| crystal | case | method | remark | result |
|---|---|---|---|---|
| a-InZnO (In:Zn = 5:1) | O atom (bonded to 3 In; 2.55 Å from the defect) at an O vacancy holding one H (charge +1; as H on metal; the missing O was bonded to 4 In; nearest metals In at 2.1 Å, In at 2.2 Å, In at 2.2 Å, In at 2.4 Å and In at 3.8 Å) | r²SCAN | such values missed their lab check; a learned potential made the glass; includes a lasting rearrangement of the glass | oxygen-17 quadrupolar coupling C_Q 5.60 MHz; EFG tensor asymmetry 0.62 |
| a-In–Ga–Zn–O with cation ratio In:Ga:Zn = 2:3:1 | O atom (bonded to 2 Ga and 1 Zn; 3.38 Å from the defect) at interstitial H (charge +1; as a hydroxyl; nearest metals Ga at 2.3 Å, In at 2.6 Å, In at 2.7 Å, In at 2.9 Å and In at 2.9 Å) | LAK on r²SCAN geometries | such values missed their lab check; a learned potential made the glass | oxygen-17 quadrupolar coupling C_Q 5.04 MHz |
| a-In–Ga–Zn–O with cation ratio In:Ga:Zn = 5:1:6 | O atom (bonded to 2 In and 1 Zn; 3.64 Å from the defect) at an O vacancy (charge 0; the missing O was bonded to 3 In and 1 Zn; nearest metals Zn at 1.6 Å, In at 2.1 Å, In at 2.3 Å, In at 2.8 Å and In at 2.9 Å) | HSE06 on r²SCAN geometries | such values missed their lab check; a learned potential made the glass | oxygen-17 quadrupolar coupling C_Q 4.68 MHz |
| a-InGaO (In:Ga = 1:2) | O atom (bonded to 1 In and 2 Ga at 1.83 to 2.18 Å) (the lower in coupling of 2 such), quenched sample no. 8, free of defects | r²SCAN | such values missed their lab check; a learned potential made the glass | oxygen-17 quadrupolar coupling C_Q 4.26 MHz; EFG tensor asymmetry 0.57 |
| a-InGaO (In:Ga = 3:1) | O atom (bonded to 2 In and 1 Ga; 3.39 Å from the defect) at interstitial H (charge -1; as H on metal; nearest metals Ga at 1.6 Å, Ga at 2.9 Å, In at 2.9 Å, In at 3.0 Å and Ga at 3.2 Å) | LAK on r²SCAN geometries | such values missed their lab check; a learned potential made the glass; usually not the lowest form at this charge | oxygen-17 quadrupolar coupling C_Q 3.86 MHz |
| a-In–Ga–Zn–O with cation ratio In:Ga:Zn = 3:1:1 | O atom (bonded to 3 In and 1 Zn; 3.25 Å from the defect) at an O vacancy with one H 3.9 Å away (charge -1; as H on metal; the missing O was bonded to 2 In and 1 Zn; the metals nearest to the vacant site are Ga at 1.1 Å, Zn at 1.8 Å, Zn at 2.0 Å, In at 3.3 Å and Zn at 3.4 Å) | HSE06 on r²SCAN geometries | such values missed their lab check; a learned potential made the glass; it may ionize in a larger cell; metals trap two of the electrons, and in HSE06 such forms are almost never as stable as charge +1; the sign means little, as η is near 1 | oxygen-17 quadrupolar coupling C_Q 1.23 MHz |
| a-GaZnO (Ga:Zn = 1:5) | O atom (bonded to 4 Zn; 3.28 Å from the defect) at interstitial H (charge -1; as a hydroxyl; nearest metals Zn at 2.5 Å, Zn at 2.5 Å, Zn at 2.6 Å, Zn at 2.6 Å and Zn at 2.9 Å) | r²SCAN | such values missed their lab check; a learned potential made the glass; it may ionize in a larger cell; metals trap two of the electrons, and in HSE06 such forms are almost never as stable as charge +1; includes a lasting rearrangement of the glass | oxygen-17 quadrupolar coupling C_Q 1.52 MHz; EFG tensor asymmetry 0.53 |
| amorphous In-Ga oxide (In:Ga = 1:5) | O atom (bonded to 3 Ga at 1.83 to 2.02 Å), defect-free, quenched sample 4 | HSE06 on r²SCAN geometries | such values missed their lab check; a learned potential made the glass | oxygen-17 quadrupolar coupling C_Q 5.90 MHz |
| a-InZnO (In:Zn = 1:5) | O atom (neighbours Zn at 1.90 Å (which has 3 O), Zn at 2.02 Å (4 O), Zn at 2.09 Å (4 O), In at 2.24 Å (5 O); 2.25 Å from the defect) at an O vacancy holding one H (charge +1; as H on metal; the missing O was bonded to 4 Zn; nearest metals Zn at 1.9 Å, Zn at 2.0 Å, Zn at 2.1 Å, Zn at 2.1 Å and Zn at 3.5 Å) | r²SCAN | such values missed their lab check; a learned potential made the glass; the sign means little, as η is near 1 | oxygen-17 quadrupolar coupling C_Q 2.23 MHz; EFG tensor asymmetry 0.85 |
| a-GaZnO (Ga:Zn = 5:1) | O atom (bonded to 2 Ga and 1 Zn; 3.13 Å from the defect) at an O vacancy holding two H (charge +2; as one H on metal and a hydroxyl; the missing O was bonded to 3 Ga; nearest metals Ga at 1.6 Å, Ga at 2.6 Å, Ga at 3.0 Å, Ga at 3.3 Å and Ga at 3.3 Å) | LAK on r²SCAN geometries | such values missed their lab check; a learned potential made the glass | oxygen-17 quadrupolar coupling C_Q 4.22 MHz |
| a-In–Ga–Zn–O with cation ratio In:Ga:Zn = 3:2:1 | O atom (bonded to 3 In and 1 Ga; 2.52 Å from the defect) at interstitial H (charge -1; as H on metal; nearest metals Ga at 1.7 Å, In at 2.1 Å, In at 2.1 Å, In at 2.9 Å and Ga at 3.2 Å) | r²SCAN | such values missed their lab check; a learned potential made the glass; usually not the lowest form at this charge | oxygen-17 quadrupolar coupling C_Q 2.31 MHz; EFG tensor asymmetry 0.24 |
| a-In–Ga–Zn–O with cation ratio In:Ga:Zn = 1:2:1 | O atom (bonded to 2 Ga and 1 Zn; 2.82 Å from the defect) at an O vacancy holding two H (charge 0; as two H on metals; the missing O was bonded to 1 In, 1 Ga and 1 Zn; nearest metals Zn at 1.8 Å, Ga at 2.1 Å, In at 2.6 Å, Ga at 3.1 Å and Ga at 3.2 Å) | r²SCAN | such values missed their lab check; a learned potential made the glass | oxygen-17 quadrupolar coupling C_Q 5.14 MHz; EFG tensor asymmetry 0.06 |
| amorphous In-Ga-Zn oxide (In:Ga:Zn = 1:4:1) | O atom (bonded to 2 Ga and 1 Zn; 3.15 Å from the defect) at an O vacancy holding one H (charge +1; as H on metal; the missing O was bonded to 3 Ga; nearest metals Ga at 1.8 Å, Ga at 2.0 Å, Ga at 2.5 Å, Ga at 3.4 Å and In at 3.6 Å) | HSE06 on r²SCAN geometries | such values missed their lab check; a learned potential made the glass | oxygen-17 quadrupolar coupling C_Q -5.24 MHz |
| a-GaZnO (Ga:Zn = 1:2) | O atom (bonded to 2 Ga and 1 Zn; 2.76 Å from the defect) at interstitial H (charge -1; as a hydroxyl; nearest metals Zn at 2.4 Å, Ga at 2.6 Å, Zn at 2.6 Å, Ga at 2.6 Å and Zn at 3.0 Å) | LAK on r²SCAN geometries | such values missed their lab check; a learned potential made the glass; metals trap two of the electrons, and in HSE06 such forms are almost never as stable as charge +1 | oxygen-17 quadrupolar coupling C_Q 5.36 MHz |
| a-InZnO (In:Zn = 1:3) | O atom (bonded to 1 In and 3 Zn; 3.10 Å from the defect) at two interstitial H from a split H2 (charge 0; as one H on metal and a hydroxyl; the metals nearest to either H are Zn at 1.6 Å, Zn at 1.7 Å, Zn at 2.5 Å, Zn at 2.5 Å and In at 2.7 Å) | r²SCAN | such values missed their lab check; a learned potential made the glass; includes a lasting rearrangement of the glass | oxygen-17 quadrupolar coupling C_Q -2.51 MHz; EFG tensor asymmetry 0.46 |
| a-In–Ga–Zn–O with cation ratio In:Ga:Zn = 1:1:2 | O atom (bonded to 1 In, 1 Ga and 2 Zn; 3.08 Å from the defect) at an O vacancy holding two H (charge 0; as two H on metals; the missing O was bonded to 2 In and 2 Zn; nearest metals Zn at 1.8 Å, In at 2.2 Å, In at 2.4 Å, Zn at 2.6 Å and Ga at 3.3 Å) | LAK on r²SCAN geometries | such values missed their lab check; a learned potential made the glass | oxygen-17 quadrupolar coupling C_Q -1.52 MHz |